wurtzite AlP was studied in the study of doping limits (r²SCAN+rVV10, against HSE06's band edges), where its p-type dopability limit above the valence band edge equals -0.32 eV and its n-type doping limit below the conduction band minimum equals -0.52 eV. ordered Ba0.5Ca0.5Te (No. 164) was studied in the study of doping limits (r²SCAN+rVV10, against HSE06's band edges), where its p-type dopability limit above the valence band edge equals -0.48 eV and its n-type doping limit below the conduction band minimum equals -1.36 eV. Within the study of doping limits (r²SCAN, against HSE06's band edges), cubic CdO2 is found to have a p-type dopability limit above the valence band edge of -0.80 eV, an n-type doping limit below the conduction band minimum of 1.25 eV and a min(n-type doping limit below CBM, p-type doping limit above VBM) of -0.80 eV. Within the study of doping limits (r²SCAN+rVV10, against HSE06's band edges), ordered InSb0.5P0.5 (No. 122) is found to have a p-type dopability limit above the valence band edge of -0.63 eV and an n-type doping limit below the conduction band minimum of -0.78 eV. AgAl9P4Se8 (No. 5) was studied in the study of doping limits (r²SCAN, against HSE06's band edges), where its p-type dopability limit above the valence band edge equals 0.55 eV, its n-type doping limit below the conduction band minimum equals 0.72 eV and its min(n-type doping limit below CBM, p-type doping limit above VBM) equals 0.55 eV. Sr2ZnO3 (Immm) was studied in the study of doping limits (r²SCAN, against HSE06's band edges), where its p-type dopability limit above the valence band edge equals 0.38 eV and its n-type doping limit below the conduction band minimum equals 0.02 eV. Within the study of doping limits (r²SCAN+rVV10, against HSE06's band edges), SrLaInSeS3 (Pnma) is found to have a p-type dopability limit above the valence band edge of 1.14 eV, an n-type doping limit below the conduction band minimum of 0.65 eV and a min(n-type doping limit below CBM, p-type doping limit above VBM) of 0.65 eV. Within the study of doping limits (r²SCAN+rVV10, against HSE06's band edges), Ca2SeS (R3m) is found to have a p-type dopability limit above the valence band edge of -0.60 eV, an n-type doping limit below the conduction band minimum of -1.16 eV and a larger of the doping-limit offsets E_C − E_lim(n) and E_lim(p) − E_V of -0.60 eV. Within the study of doping limits (r²SCAN, against HSE06's band edges), Sr3Cu2Al2O5Se2 (No. 139) is found to have a p-type dopability limit above the valence band edge of -0.81 eV and an n-type doping limit below the conduction band minimum of 1.93 eV. Within the study of doping limits (r²SCAN+rVV10, against HSE06's band edges), Al3SbTe3 (P-3m1) is found to have a p-type dopability limit above the valence band edge of 1.05 eV, an n-type doping limit below the conduction band minimum of -0.15 eV and a min(n-type doping limit below CBM, p-type doping limit above VBM) of -0.15 eV. Within the study of doping limits (r²SCAN, against HSE06's band edges), Li4SrSb2 (R-3m) is found to have a p-type dopability limit above the valence band edge of -0.33 eV and an n-type doping limit below the conduction band minimum of -0.68 eV. Within the study of doping limits (r²SCAN+rVV10, against HSE06's band edges), In3AlSb2As2 (No. 17) is found to have a p-type dopability limit above the valence band edge of -0.47 eV and an n-type doping limit below the conduction band minimum of -0.52 eV. Ba2Si5N8 (No. 31) was studied in the study of doping limits (r²SCAN, against HSE06's band edges), where its p-type dopability limit above the valence band edge equals 0.09 eV and its n-type doping limit below the conduction band minimum equals 0.71 eV. Within the study of doping limits (r²SCAN+rVV10, against HSE06's band edges), CdZnS2 (Pmc21) is found to have a p-type dopability limit above the valence band edge of -0.30 eV, an n-type doping limit below the conduction band minimum of -0.28 eV and a larger of the doping-limit offsets E_C − E_lim(n) and E_lim(p) − E_V of -0.28 eV. CsLu9In8Se18 (C2/m) was studied in the study of doping limits (r²SCAN, against HSE06's band edges), where its p-type dopability limit above the valence band edge equals -0.31 eV and its n-type doping limit below the conduction band minimum equals 1.44 eV. Within the study of doping limits (r²SCAN, against HSE06's band edges), HgSb2O6 (No. 162) is found to have a p-type dopability limit above the valence band edge of 2.01 eV and an n-type doping limit below the conduction band minimum of -1.22 eV.